Calculated properties

Compound; System; Theory; Remark; Nuclear quadrupole coupling constant C_Q of ⁶⁷Zn [MHz]; EFG asymmetry parameter η
reduced-density amorphous InGaZnO₄ (ρ = 5.53 g cm⁻³); "Zn atom (bonded to 4 O; 3.51 Å from the defect) at an O vacancy (charge +2; the missing O was bonded to 3 In and 1 Zn; nearest metals In at 2.2 Å, In at 2.4 Å, In at 2.8 Å, In at 3.3 Å and Zn at 3.5 Å)"; r²SCAN; "such values missed their lab check; a learned potential made the glass; includes a lasting rearrangement of the glass"; 29.5; 0.65